Simulation summary

AlAs (aluminum arsenide), migration of the Be interstitial, zinc-blende, charge state +2
functional: hybrid DFT (HSE06)
3D migration barrier: 0.96 eV